Calculated properties

Formula & Space group & System & experimental value & Method & Remark & Result \\
\hline
In2S3 (indium sulphide) & P2_1/m & - & In2S3 (β, tetragonal, spinel type, I41/amd): smallest direct gap = 2.03 eV & WC & - & calculated smallest direct gap 1.188 eV \\
PdAu4Sn & P-1 & - & - & SCAN+rVV10 & - & density of states within about 0.4 eV of the Fermi level 0.331 states/eV per atom \\
Fe3Co5Pt & Imm2 & - & - & PET-OMat-S (machine-learned potential) & - & bulk modulus 157 GPa \\
In2Au2Sn & P-3m1 & Cu on the Au site (Cu(Au)), 1 out of 12 & - & HSE & - & density of states within about 0.4 eV of the Fermi level 0.376 states/eV per atom \\
wurtzstannite copper zinc tin sulphide & - & Nb on the Sn site (Nb(Sn)), 1 out of 4 & - & GAM & - & net spin moment of the cell 1.003 μB; largest spin moment on one atom 0.774 μB \\
PbHg4Se5 (100) surface & Imm2 & film 4.4 angstroms in thickness & - & HSE & - & mean distance to the nearest neighbour 2.606 Å; distance between the film's outermost nuclei 3.129 Å; shortest distance between two atoms 2.569 Å \\
Hf3ZrIn3 (0001) surface & P6_3/m & film 12.5 angstroms in thickness & - & GGA-PBEsol & - & density of states within about 0.2 eV of the Fermi level 0.948 states/eV per atom \\
TiGa2F8 & C2/m & Pb on the Ga site (Pb(Ga)), 1 out of 6 & - & GGA-PBEsol & - & net spin moment of the cell 1 μB; largest spin moment on one atom 0.399 μB \\
Cs2CdGeTe4 (100) surface & I-42m & film 18.0 angstroms in thickness & - & r2SCAN+D3(BJ) & - & electron affinity 4.06 eV \\
ZrPdSi & Pnma & neutral antisite Si on the Pd sublattice (Si(Pd)), 24-atom cell, μ_i = μ_i(pure element) & - & r2SCAN+SOC & doubtful: it includes the strain energy of another functional's geometry & formation energy 1.73 eV \\
HfTi2Si2 & P4/mbm & (100) surface, 3.4 Å film & - & PBEsol+DMFT & - & largest lasting moment of a d shell in the paramagnet 0.347 μB; largest instantaneous moment of a d shell 1.673 μB; mass enhancement of the quasiparticles 1.212 \\
CoCuIn3 & P3m1 & (11-20) surface, 8.8 Å film & - & HSE & - & density of states within about 0.2 eV of the Fermi level 0.395 states/eV per atom \\